DFT results

1. thermal ALD of ruthenium on the Ru(0001) surface by alternating exposures to first Ru(1,5-cyclooctadiene)(CO)3 and then CH3CH2OH, doses: 10 Pa for 2 s then 100 Pa for 10 s, with 5 s purges, cod: 1,5-cyclooctadiene: a mean-field microkinetic model on rev-vdW-DF2 (worse than guessing on published processes) (remark: this model missed its lab check; the model has no sink for the precursor's carbon, so any that stays limits growth; no growth of Ru, with solid C favoured; that may be false, as this functional puts deposition too far uphill) net Ru GPC at 100 °C 0.00 atoms/nm², net Ru GPC at 200 °C 0.00 atoms/nm², net Ru GPC at 300 °C 0.00 atoms/nm², net Ru GPC at 400 °C 0.00 atoms/nm²